First-principles data

## oxidative reaction of the HO$_2$⁻ ion with the Ge–Ge linkage of Ge(GeH$_3$)F$_2$–GeH$_3$ (a molecular model of germanium) in aqueous medium, stepwise oxidative pathway, 1 M etchant, 3 added explicit waters
LC-ωPBE-D3(BJ)/SMD//B3LYP-D4 results
remark: this method missed its lab check; ωB97M-V's barriers for Ge and SiGe are far above those from measured etch rates
largest free energy barrier at 25 °C measured from the reactants or any preceding on- or off-pathway minimum: 109.9 kJ/mol
log₁₀(k$_{TST}$/s⁻¹) per bond (25 °C, [etchant] = 1 M): -6.5

## aqueous acid attack by H$_3$O⁺ on cluster-modeled SiO$_2$ (Si(OH)$_2$F-OSiH$_3$) with hydrolytic Si-O bond rupture, 3 additional explicit water molecules, 1 M etchant, associative mechanism
PBE0-D3(BJ)/SMD//B3LYP-D4 results
remark: this method missed its lab check; probably too high, as the hydronium must stay beside the bond
activation free energy at 25 °C (largest rise from the reactants or any earlier minimum): 81.9 kJ/mol
log₁₀(k$_{TST}$/s⁻¹) per bond (25 °C, [etchant] = 1 M): -1.6